Computed values

alpha-quartz silica, oxygen–oxygen defect pair (O_i–O_i), q = +1, C1 with pseudo-C2 symmetry; DFT (r2SCAN); bond length O-O (at the defect): 1.164 Å; net spin moment: 1 μB
(-111)-oriented monoclinic HfO2 after surface hydroxylation (2.3 × 10¹⁴ terminal and 2.3 × 10¹⁴ bridging OH groups/cm²), O atom (bonded to O, and to Hf of the surface) of intact adsorbed O3, adsorbed at an areal density of 0.76/nm²; r2SCAN+rVV10; bond length O-O: 1.31 Å; bond length O-Hf (to the surface): 2.32 Å; height above the adsorbate-free surface's top heavy atom: 0.7 Å
IGZO in P2/m, No. 10, tungsten–oxygen defect pair (W_In–O_i), ordered rows of Ga and Zn, defect charge +3, C1 point symmetry; DFT (r2SCAN) (remark: further local modes may be missing); bond length O-O (at the defect): 1.431 Å; net spin moment: 0 μB
bixbyite indium oxide, gallium–oxygen defect pair (Ga_In–O_i), q = 0, point group C1; PBEsol at r2SCAN's lattice; bond length O-O (at the defect): 1.477 Å